Calculated properties

| compound | symmetry | case | method | result |
|---|---|---|---|---|
| intermetallic MgLaPd₂Zn | No. 119 | neutral magnesium antisite on the zinc site, relative to the pure elements, supercell of 25 atoms | DFT (PBEsol) | energy of formation 0.1 eV |
| intermetallic Sc₂TiNi₉ | No. 123 | - | DFT (r2SCAN) | density of states within about 0.4 eV of the Fermi energy 0.833 states/eV per atom |
| intermetallic Zr₃PtCu₂Al₃(101̄0) surface | No. 189 | t_film = 11.4 Å | DFT (r2SCAN) | surface energy 2.2 J/m² |
| NiBiO4 | I41md | (110) surface, 4.7 Å film | hybrid DFT (HSE06) | largest atomic spin magnetic moment 0.946 Bohr magnetons |
| RbCdGeAs2 | P-1 | (001) surface, 12.2 Å film | hybrid DFT (HSE06) | IP 4.4 eV |
| Ba2BiI | R-3m | - | hybrid DFT (HSE06) | calculated E_g (direct) 1.559 eV; directionally averaged hole effective mass (harmonic mean) 0.561 m₀ |
| Fr2NaFeCl6 | Fm-3m | (110) surface, 7.3 Å film | hybrid DFT (HSE06) | electron affinity χ 4.2 eV |
| Ga₆N₅P | No. 146 | neutral phosphorus antisite on the gallium site (site 4 of 4), 24 atoms per supercell | hybrid DFT (HSE06) | calculated max. energy gap near E_F 1.316 eV; calculated energy gap between occupied and unoccupied states 1.316 eV |